r²SCAN gives Rh4Zn3Al (I4/mmm) a magnetization M of 0.0 μ_B/atom. r2SCAN+rVV10 gives Ba2SnSb3 (Pm) a magnetization M of 0.0 μ_B/atom. r2SCAN0 gives Sn8Ge7WF48 (Fmmm) (remark: the magnetic order is undecided) a magnetization M of 0.0 μ_B/atom. r2SCAN+rVV10 gives Nb2Se2S (P2_1/m) a magnetization M of 0.0 μ_B/atom. HSE predicts that BaCu2SnS4 (copper barium tin sulfide) (P3_121) has a magnetization M of 0.0 μ_B/atom. r²SCAN gives HfCu3 (Pm-3m) a magnetization M of 0.0 μ_B/atom. B3LYP predicts that Ca7Zn24SnO32 (P1) has a magnetization M of 0.0 μ_B/atom. optB88-vdW predicts that 1T-titanium ditelluride (P-3m1) has a magnetization M of 0.0 μ_B/atom.